Calculated properties

## 3C-SiC [F-43m], Ru on Si's site, net spin 1 μB at charge +1 and 0 μB at charge 0
HSE06 + one-dimensional multiphonon theory results
remark: other routes probably dominate; such values missed their lab check badly, and real capture can be far faster
direct MPE hole capture cross section at room temperature (initial charge 0): 3.1e-23 cm²
direct MPE hole capture cross section at 150 K (initial charge 0): 3.8e-23 cm²
direct MPE hole capture cross section at 450 K (initial charge 0): 3.4e-23 cm²
direct multiphonon hole capture coefficient at room temperature for the defect in charge state 0: 2.7e-16 cm³/s
Ea(σp) near 300 K, q = 0 before capture: 0.00 eV

## wurtzite gallium nitride, Si_Ga–H_i complex, net magnetization 1 μB (q = +1), 0 μB (q = 0)
r²SCAN + one-dimensional multiphonon theory with HSE06 coupling results
remark: one charge is never the lowest (negative U); the pair isn't bound at some charges; such values missed their lab check badly, and real capture can be far faster
direct nonradiative multiphonon electron capture cross section at room temperature, initial charge state +1: 1.8e-13 cm²
direct MPE hole capture cross section at room temperature (initial charge 0): 4.4e-15 cm²